the reaction SiClI* → SiCl* + I* on Si-terminated hexagonal MoSi2(10-11) by harmonic transition-state theory on r2SCAN+rVV10//rev-vdW-DF2 (remark: the same calculation in rev-vdW-DF2 missed its lab check on barriers; the surface itself rearranges; the saddle has no imaginary mode on a rigid slab; the barrier may be too low, as DFT didn't follow the whole path) → log10 of the forward rate constant in s⁻¹ (200 °C) 9.7, log10 of the forward rate constant in s⁻¹ (300 °C) 10.2, log10 of the forward rate constant in s⁻¹ (400 °C) 10.6, log10 of the backward rate constant in s⁻¹ (300 °C, per site at unit coverages) 4.4
the reaction WOCl4* + H* → WOCl3* + HCl* on W(110) by harmonic transition-state theory on optB88-vdW//rev-vdW-DF2 (remark: the same calculation in rev-vdW-DF2 missed its lab check on barriers; the barrier may be far too high, as the path may not begin at the reactant's lowest pose; only an estimate, as no saddle converged) → log10 of the forward rate constant in s⁻¹ (200 °C, per site at unit coverages) -7.1, log10 of the forward rate constant in s⁻¹ (300 °C, per site at unit coverages) -3.2, log10 of the forward rate constant in s⁻¹ (400 °C, per site at unit coverages) -0.4, log10 of the backward rate constant in s⁻¹ (300 °C, per site at unit coverages) 5.0
SiHCH$_3$(ads) → CH$_3$(ads) + SiH(ads) on NiSi$_2$(111) with Si termination by harmonic transition-state theory on optB88-vdW//rev-vdW-DF2 (remark: the same calculation in rev-vdW-DF2 missed its lab check on barriers) → log10 of the forward rate constant in s⁻¹ (200 °C) -1.3, log10 of the forward rate constant in s⁻¹ (300 °C) 1.1, log10 of the forward rate constant in s⁻¹ (400 °C) 2.8, log10 of the backward rate constant in s⁻¹ (300 °C, per site at unit coverages) -1.1
reaction Co(Me-amd)* → Co(CH3NC(CH2)NCH3)* + H* on Si-terminated CoSi2(111), Me-amd: N,N'-dimethylacetamidinate by harmonic transition-state theory on rev-vdW-DF2 (remark: this method missed its lab check on barriers) → log10 of the forward rate constant in s⁻¹ (200 °C) -3.3, log10 of the forward rate constant in s⁻¹ (300 °C) -0.7, log10 of the forward rate constant in s⁻¹ (400 °C) 1.1, log10 of the backward rate constant in s⁻¹ (300 °C, per site at unit coverages) 6.8